Computed values

r2SCAN+U predicts that Ag3NiF6 [P21/c] has a ∂Eg/∂p of 10.7 meV/GPa, a computed volumetric deformation potential of the energy gap of -0.81 eV, a computed V(∂Eg^dir/∂V) of -0.74 eV, a normalized volume derivative of the magnetic moment, (V/M)(dM/dV) of 0.10 and a bulk modulus of 75.8 GPa.

DFT-r2SCAN predicts that Hf2Zr3Cu3 [Immm] has a resistivity × MFP, worst axis of 26.2 ×10⁻¹⁶ Ω m² and a spin polarization of the current of -17 %.

DFT-r2SCAN gives Au8Sb [I4/mmm] a 11 component of the elastic stiffness tensor in Voigt notation of 144 GPa, a 12 component of the elastic stiffness tensor in Voigt notation of 128 GPa, a 13 component of the elastic stiffness tensor in Voigt notation of 131 GPa, a 33 component of the elastic stiffness tensor in Voigt notation of 146 GPa, a 44 component of the elastic stiffness tensor in Voigt notation of 14.9 GPa and a 66 component of the elastic stiffness tensor in Voigt notation of 8.5 GPa.

DFT-r2SCAN gives LaRhS [P-6m2] an electron occupation of the 5d subshell per lanthanum atom of 2.0, an occupied La 5d band center relative to the Fermi level of -3.28 eV, an electron occupation of the 4f subshell per lanthanum atom of 0.3, an occupied La 4f band center relative to the Fermi level of -1.98 eV, an electron occupation of the 4d subshell per rhodium atom of 8.4 and an occupied Rh 4d band center relative to the Fermi level of -2.24 eV.